Calculated properties

LaRu$_{12}$ in I4/mmm, no. 139 was studied in PET-OMat-S (machine-learned potential), where its G$_{Hill}$ equals 78.08 GPa, its Young's modulus (Voigt–Reuss–Hill average) equals 203.0 GPa, its C11 equals 312.9 GPa, its C12 equals 90.21 GPa, its C13 equals 102.5 GPa and its C33 equals 308.4 GPa.
La$_4$VP$_2$Se in P2/m, no. 10 was studied in MACE-MPA-0 (machine-learned potential) (remark: not the ground state), where its G$_{Hill}$ equals 31.39 GPa, its Young's modulus (Voigt–Reuss–Hill average) equals 80.24 GPa, its Poisson's ratio (Voigt–Reuss–Hill average) equals 0.278, its polycrystalline longitudinal elastic wave velocity v$_l$ equals 4.338 km s⁻¹, its shear sound speed (polycrystalline) equals 2.404 km s⁻¹ and its θ$_D$^el equals 260.8 K.
Na$_3$LaAs$_2$ in P-3m1, no. 164 was studied in PET-MAD-S 1.6 (machine-learned potential), where its G$_{Hill}$ equals 31.33 GPa, its Young's modulus (Voigt–Reuss–Hill average) equals 75.84 GPa, its C11 equals 96.82 GPa, its C12 equals 31.76 GPa, its C13 equals 17.07 GPa and its C33 equals 73.97 GPa.
Within MEAM (force field), Pt5Cu in P-62m is found to have a G$_{Hill}$ of 64.05 GPa, a Young's modulus (Voigt–Reuss–Hill average) of 177.2 GPa, an energy relative to the Cmmm phase of 21.19 meV/atom, a Poisson's ratio (Voigt–Reuss–Hill average) of 0.383, a polycrystalline longitudinal elastic wave velocity v$_l$ of 4.148 km s⁻¹ and a shear sound speed (polycrystalline) of 1.807 km s⁻¹.
SnGe$_6$S$_2$Se$_5$ in C2/m, no. 12 was studied in PET-MAD-S 1.6 (machine-learned potential), where its G$_{Hill}$ equals 30.12 GPa, its Young's modulus (Voigt–Reuss–Hill average) equals 72.44 GPa, its Poisson's ratio (Voigt–Reuss–Hill average) equals 0.203, its polycrystalline longitudinal elastic wave velocity v$_l$ equals 3.928 km s⁻¹, its shear sound speed (polycrystalline) equals 2.399 km s⁻¹ and its θ$_D$^el equals 277.5 K.
B3AlP4 in Amm2 was studied in r²SCAN, where its G$_{Hill}$ equals 107.2 GPa, its Young's modulus (Voigt–Reuss–Hill average) equals 254.0 GPa, its Poisson's ratio (Voigt–Reuss–Hill average) equals 0.185, its H$_V$ (empirical estimate) equals 16.18 GPa and its polycrystalline longitudinal elastic wave velocity v$_l$ equals 10.05 km s⁻¹.
Within SevenNet-l3i5 (machine-learned potential), Sr$_3$Sc$_2$O$_5$Te in P4/mmm, no. 123 is found to have a G$_{Hill}$ of 35.89 GPa, a Young's modulus (Voigt–Reuss–Hill average) of 93.63 GPa, a C11 of 145.8 GPa, a C12 of 92.76 GPa, a C13 of 46.15 GPa and a C33 of 95.07 GPa.
Within r²SCAN, Sr$_2$In$_6$Sn in P-3m1, no. 164 is found to have a G$_{Hill}$ of 17.77 GPa, a Young's modulus (Voigt–Reuss–Hill average) of 46.60 GPa, a C11 of 65.41 GPa, a C12 of 29.63 GPa, a C13 of 28.13 GPa and a C33 of 68.28 GPa.
Within PBEsol+D3(BJ), AlOBr in Pmmn, no. 59 is found to have a G$_{Hill}$ of 44.08 GPa, a Young's modulus (Voigt–Reuss–Hill average) of 107.3 GPa and a Poisson's ratio (Voigt–Reuss–Hill average) of 0.217.
Mg$_2$HgZnSeTe$_3$ in P1, no. 1 was studied in PET-OMat-S (machine-learned potential), where its G$_{Hill}$ equals 14.69 GPa, its Young's modulus (Voigt–Reuss–Hill average) equals 38.97 GPa, its largest normal-mode wavenumber at the simulation cell's Brillouin-zone center equals 274.3 1/cm, its energy relative to the ordered Pmm2 structure equals -10.15 meV/atom, its Poisson's ratio (Voigt–Reuss–Hill average) equals 0.327 and its polycrystalline longitudinal elastic wave velocity v$_l$ equals 3.366 km s⁻¹.
Within SevenNet-l3i5 (machine-learned potential), Ti6NiAs2 in P-62m is found to have a G$_{Hill}$ of 36.47 GPa, a Young's modulus (Voigt–Reuss–Hill average) of 99.12 GPa, a C11 of 150.5 GPa, a C12 of 99.73 GPa, a C13 of 98.61 GPa and a C33 of 158.1 GPa.
Within PET-OMat-S (machine-learned potential), Hg$_2$MgZn$_3$S$_6$ in Pm, no. 6 is found to have a G$_{Hill}$ of 22.92 GPa, a Young's modulus (Voigt–Reuss–Hill average) of 60.82 GPa, a Poisson's ratio (Voigt–Reuss–Hill average) of 0.327, a polycrystalline longitudinal elastic wave velocity v$_l$ of 4.248 km s⁻¹, a shear sound speed (polycrystalline) of 2.156 km s⁻¹ and a θ$_D$^el of 253.6 K.
Within MACE-MPA-0 (machine-learned potential), LiAgGa$_2$Se$_4$ in I-4, no. 82 is found to have a G$_{Hill}$ of 16.56 GPa, a Young's modulus (Voigt–Reuss–Hill average) of 43.39 GPa, a C11 of 52.86 GPa, a C12 of 29.04 GPa, a C13 of 32.32 GPa and a C33 of 49.94 GPa.
Within PET-OMat-S (machine-learned potential), Al$_4$B$_3$P$_7$ in Imm2, no. 44 (on the lattice of Al4B3As7) is found to have a G$_{Hill}$ of 57.90 GPa, a Young's modulus (Voigt–Reuss–Hill average) of 128.4 GPa, a Poisson's ratio (Voigt–Reuss–Hill average) of 0.109, a polycrystalline longitudinal elastic wave velocity v$_l$ of 7.718 km s⁻¹, a shear sound speed (polycrystalline) of 5.113 km s⁻¹ and a θ$_D$^el of 622.7 K.
Within SevenNet-l3i5 (machine-learned potential), HfNi$_4$S$_4$ in I-42m, no. 121 is found to have a G$_{Hill}$ of 15.68 GPa, a Young's modulus (Voigt–Reuss–Hill average) of 44.58 GPa, a C11 of 118.5 GPa, a C12 of 65.94 GPa, a C13 of 90.37 GPa and a C33 of 144.6 GPa.
Ca4NiS6 in R-3c was studied in GGA-PBEsol, where its G$_{Hill}$ equals 24.44 GPa, its Young's modulus (Voigt–Reuss–Hill average) equals 63.37 GPa, its C11 equals 87.02 GPa, its C12 equals 40.21 GPa and its C13 equals 28.89 GPa.